Simulation summary

| Formula | Case | Functional | Remark | Result |
|---|---|---|---|---|
| heterobilayer of parallel GaSe-type AlSe stacked on HfSe₂ in the AbC BccB configuration | stacking listed bottom to top, anions in uppercase, layers strained to a common in-plane lattice constant | HSE06-D3(BJ) on r2SCAN+rVV10 geometries | not checked against measurements; sensitive to the layer spacing, which this method didn't relax | energy relative to AbC AbbA stacking 19.43 meV per unit cell |
| anatase TiO₂ supercell of 16 formula units with 1 Ti replaced by Pb and 2 H added interstitially | space group C2, lowest-energy configuration sampled, fully relaxed at zero pressure, a ≤ b in the parent anatase frame, single domain, strain held fixed, 0 K | DFT (PBEsol) | the same calculation in r2SCAN+rVV10 missed its lab check | avg. static dielectric constant κ 40.9; zero-frequency relative permittivity along a 46.2; static relative permittivity along the b axis 46.2; c-axis static κ 30.3 |
| one extra Ge atom in organosilicate glass (SiCOH) with a 1:1 methyl:Si ratio | charge state 0, averaged over the lowest-energy site in each cell | HSE06 on r2SCAN geometries | not checked against measurements; the glass is a bond-switching model | incorporation energy relative to an isolated Ge atom -1.68 eV |
| (111) surface of platinum with 25% of its fcc hollows occupied by oxygen in a 2×2 superstructure | C atom (in C9H15Pt; bonded to 3 H and Pt; 4.4 Å above the adsorbate-free surface's top heavy atom; one of 2 alike) of the adsorbed product of the step Pt(MeCp)Me3 → C9H15Pt* + H* (Pt(MeCp)Me3 dissociates at a C-H bond of the ring's methyl), adsorbed at an areal density of 0.94/nm² | r2SCAN ΔSCF on r2SCAN+rVV10 geometries | not checked against measurements; the program warned about the relaxation's electronic state; the product may have lower forms; a charge-transfer final state, so the main line may lie higher | C 1s XPS chemical shift vs. C bonded to 3 H and Pt in gas-phase (MeCp)PtMe3 (adsorbate-free surface work function added) 0.25 eV; final-state (screening) part of the C 1s shift (relative to C bonded to 3 H and Pt in gaseous Pt(MeCp)Me3, after adding the adsorbate-free surface's work function) -1.68 eV |
| gaseous SiCl3(NMe2) | name: trichloro(dimethylamino)silane | binary-encounter-Bethe (BEB) theory on G0W0 levels//ωB97X-D3(BJ) | not checked against measurements | electron-impact total ionization cross section (TICS) at 70 eV 20.9 Å²; electron-impact total ionization cross section (TICS) at 100 eV 20.1 Å²; electron-impact total ionization cross section (TICS) at 200 eV 15.6 Å²; electron-impact total ionization cross section (TICS) at 500 eV 9.01 Å²; electron-impact total ionization cross section (TICS) at 1000 eV 5.41 Å² |
| single W impurity in hydrogenated a-SiC with 42% H | in charge state +3, E_F = (E_VBM + E_CBM)/2, averaged over the most favourable site per cell | r2SCAN meta-GGA | not checked against measurements; the glass is a bond-switching model; charge or spin leaves the guest in some cells | solution energy relative to bulk W 8.26 eV; incorporation energy relative to an isolated W atom 0.34 eV |
| the aqueous half-reaction [TeO2F2(OH)2]²⁻ + 2 H⁺ + 2 e⁻ ⇌ [TeO2F2]²⁻ + 2 H2O | - | PBE0-D3(BJ)/SMD//B3LYP-D4 with no outer waters | the same calculation in ωB97M-V/SMD missed its lab check; the method's mean absolute error on like measurements is 0.38 V | standard electrode potential vs SHE 1.08 V |
| BCC V (110)/HCP Ru (0001) heterostructure | ordered bottom → top, strained ≤2.5%, close-packed directions in parallel | PBEsol + Landauer transport | the same calculation in r2SCAN missed its lab check; an idealized interface; its magnetic state is unsure | RA_↑ 1.12 fΩ m²; spin-down RA product 1.12 fΩ m² |
| vitreous GeSe | reaction Ge-Se + NH3 → Ge-NH2 + H-Se of one molecule with one Ge-Se bond, single typical bond, r = 2.4 Å, nearest neighbors 2 Se + 2 Ge for the attacked Ge and 2 Ge for the leaving Se, θ(Ge–Se–Ge) = 96° | rev-vdW-DF2 on r2SCAN+rVV10 geometries | barely checked against measurements; a learned potential made the glass; other bonds change too; probably about 0.2 eV too low, to judge by coupled cluster on molecules; the highest of 2 saddles; includes the molecule's move from another atom, where it may react more easily; the attacked bond doesn't fully break | transition-state energy above the molecule's lowest state beside the bond 1.77 eV |
| the reaction HI* → H* + I* on Al-terminated Al3Ti(110) precovered with 6.4 I per nm² | 1.4 nm² cell | harmonic transition-state theory on r2SCAN+rVV10//rev-vdW-DF2 | the same calculation in rev-vdW-DF2 missed its lab check on clean surfaces' barriers; the layer has a lower arrangement that the search missed; may be too fast, as any rise to the separated fragments isn't counted | log₁₀ of the forward rate constant k_f (s⁻¹) at 200 °C 5.1; log₁₀ of the forward rate constant k_f (s⁻¹) at 300 °C 6.4; log₁₀ of the forward rate constant k_f (s⁻¹) at 400 °C 7.2; log10 of the reactive sticking probability at 300 °C, assuming no blocking by the layer -6.0 |
| α-cristobalite SiO₂(101) with a single-silanol surface concentration of 4.9 × 10¹⁴ cm⁻² | reaction O-SiH3* + Me2NNH2 → O-SiH2(NHNMe2)* + H2 (co-reactant's ligand exchange; following O-H* + SiH3(NiPr2) → O-SiH3* + HNiPr2; the grafted Si is bonded to one O of the surface), slab area 1.63 nm² per cell | HSE06-D3(BJ)//r2SCAN+rVV10 with a ωB97M-V cluster correction | not checked against measurements | adsorption energy prior to reaction (negative values indicate binding) -0.93 eV; overall reaction energy ΔE (isolated reactants → isolated products) -0.82 eV; energy change on going from infinitely separated reactants to surface-bound products, before any desorb -0.93 eV; desorption energy of the gas-phase product 0.11 eV |
| an extra Ti atom in organosilicate glass (SiCOH) with two methyl groups to three Si | charge +1, Fermi level at mid-gap, mean over cells' lowest sites | PBEsol on r2SCAN geometries | not checked against measurements; the glass is a bond-switching model | solution energy relative to bulk Ti 1.80 eV; incorporation energy relative to an isolated Ti atom -4.02 eV |